## Y$_3$PdAl$_3$Si$_2$, (10-10) film, about 12 Å thick (on the ordered crystal's own axes), with Gd for the outermost Y
PBEsol results
DOS within ~0.2 eV of E$_F$: 0.379 states/eV per atom
spin polarization ratio near the Fermi energy: -18.99 %
maximum atom-resolved spin moment: 6.986 Bohr magnetons

## (100) Ag$_7$In$_3$ surface (space group C2/m), 7.3 Å film
HSE06 results
DOS within ~0.2 eV of E$_F$: 0.418 states/eV per atom